DFT results

Q: What does r2SCAN give for marcasite-type MnSb2 [Pnnm]?
A: The magnitude of the Sb quadrupole coupling constant is 215 MHz and the Sb NQR frequency ν<sub>NQR</sub> (highest line) is 57.7 MHz.

Q: What does r2SCAN give for Li<sub>4</sub>TiTcO<sub>6</sub> [C2]?
A: The magnitude of the Tc quadrupole coupling constant is 3.10 MHz and the Tc NQR frequency ν<sub>NQR</sub> (highest line) is 0.516 MHz.

Q: What does r2SCAN give for Nb<sub>5</sub>GaB<sub>2</sub> [I4/mcm]?
A: The magnitude of the B quadrupole coupling constant is 0.572 MHz and the B NQR frequency ν<sub>NQR</sub> (highest line) is 0.287 MHz.

Q: What does r2SCAN give for Co<sub>2</sub>N [Pnnm]?
A: The magnitude of the N quadrupole coupling constant is 0.297 MHz and the N NQR frequency ν<sub>NQR</sub> (highest line) is 0.250 MHz.

Q: What does r2SCAN give for TiTaB4 [P6/mmm]?
A: The magnitude of the Ta quadrupole coupling constant is 642 MHz, the Ta NQR frequency ν<sub>NQR</sub> (highest line) is 138 MHz, the electric field gradient (EFG) V<sub>zz</sub> at boron nuclei is 0.14 ×10²¹ V/m², the η of the EFG at B is 0.00, the magnitude of the B quadrupole coupling constant is 0.138 MHz and the B NQR frequency ν<sub>NQR</sub> (highest line) is 0.069 MHz.

Q: What does r2SCAN+rVV10 give for KPbScCl<sub>6</sub> [P-31c]?
A: The magnitude of the Cl quadrupole coupling constant is 10.9 MHz and the Cl NQR frequency ν<sub>NQR</sub> (highest line) is 5.65 MHz.

Q: What does r2SCAN give for Ni<sub>2</sub>CuGa<sub>2</sub> [P4/mbm]?
A: The magnitude of the Cu quadrupole coupling constant is 9.87 MHz, the Cu NQR frequency ν<sub>NQR</sub> (highest line) is 4.93 MHz, the electric field gradient (EFG) V<sub>zz</sub> at gallium nuclei is -6.37 ×10²¹ V/m², the η of the EFG at Ga is 0.82, the magnitude of the Ga quadrupole coupling constant is 26.4 MHz and the Ga NQR frequency ν<sub>NQR</sub> (highest line) is 14.6 MHz.

Task: estimate the r2SCAN+rVV10 result for Ba<sub>4</sub>MnAs<sub>4</sub> [P4<sub>2</sub>/nmc].
Answer: magnitude of the Mn quadrupole coupling constant 11.4 MHz, Mn NQR frequency ν<sub>NQR</sub> (highest line) 3.41 MHz, electric field gradient (EFG) V<sub>zz</sub> at arsenic nuclei 4.73 ×10²¹ V/m², η of the EFG at As 0.34, magnitude of the As quadrupole coupling constant 35.6 MHz and As NQR frequency ν<sub>NQR</sub> (highest line) 18.1 MHz